Simulation summary

| Formula | Case | Functional | Remark | NQCC C_Q for Ga-71 [MHz] |
|---|---|---|---|---|
| amorphous InGaZnO4 | Ga atom (bonded to 6 O; 3.72 Å from the defect) at an O vacancy (charge +2; the missing O was bonded to 2 In, 1 Ga and 1 Zn; nearest metals Ga at 2.2 Å, Zn at 2.4 Å, In at 2.4 Å, In at 3.0 Å and Zn at 3.4 Å) | HSE06 on r2SCAN geometries | such values missed their lab check; a learned potential made the glass | 15.3 |